a shorted capacitor of polar (Pca21) Hf0.5Zr0.5O2 (001) between VO2-ended SrVO3(001) electrodes, 8 cation planes thick, ordered alloy, cubic perovskite SrVO3 strained to fit the film, abrupt single-domain model, polarization counted from cubic fluorite, at the interface that the polarization points toward; r²SCAN+rVV10 (remark: not checked against measurements; the electrode is strained by up to 6.8%; an electrode reconstructed); area-normalised count of contacts from film zirconium to electrode oxygen 11.4 per nm²; closest Zr(film)···O(electrode) contact 2.29 Å; average Zr(film)–O(electrode) bond length 2.41 Å; area-normalised count of contacts from film zirconium to electrode vanadium 15.1 per nm²; min. contact length (film Zr to electrode V) 2.99 Å; mean contact distance between the film's zirconium and the electrode's vanadium atoms 3.30 Å
zero-bias junction of FE Hf0.5Zr0.5O2(001) (Pca2_1) with O-terminated RuO2(100) on both sides, 8 cation planes thick, ordered alloy, rutile RuO2 strained to fit the film, abrupt single-domain model, polarization counted from cubic fluorite, at the interface that the polarization points toward; r²SCAN+rVV10 (remark: not checked against measurements; the film became distorted at an interface; the film reconstructed here); area-normalised count of contacts from film zirconium to electrode oxygen 6.3 per nm²; closest Zr(film)···O(electrode) contact 2.04 Å; average Zr(film)–O(electrode) bond length 2.21 Å; area-normalised count of contacts from film hafnium to electrode ruthenium 7.6 per nm²; closest Hf(film)···Ru(electrode) contact 2.68 Å; average Hf(film)–Ru(electrode) bond length 3.33 Å
(001) slab of ZrO2 in the polar orthorhombic Pca2_1 phase between the LaO faces of shorted LaNiO3(001) electrodes, 8 cation planes thick, cubic perovskite LaNiO3 strained to fit the film, abrupt single-domain model, polarization counted from cubic fluorite, at the interface that the polarization points away from; r²SCAN+rVV10 (remark: not checked against measurements; the electrode is strained by up to 5.7%; an electrode reconstructed); area-normalised count of contacts from film zirconium to electrode oxygen 3.8 per nm²; closest Zr(film)···O(electrode) contact 2.12 Å; average Zr(film)–O(electrode) bond length 2.12 Å; area-normalised count of contacts from film oxygen to electrode lanthanum 15.0 per nm²; closest O(film)···La(electrode) contact 2.41 Å; average O(film)–La(electrode) bond length 2.45 Å